Computed values

We ran r²SCAN on the sodium lithium fluoride Na5LiF6 (space group P-3m1) (remark: doubtful: it includes the strain energy of another functional's geometry) and found that its formation energy is -2.99 eV/atom. We ran rev-vdW-DF2 on the gallium antimonide GaSb (space group P4/nmm) (on the lattice of AlSb) and found that its calculated band gap is 0.00 eV. Measurements on unstrained GaSb (sphalerite, F-43m) find a band gap of 0.7 eV.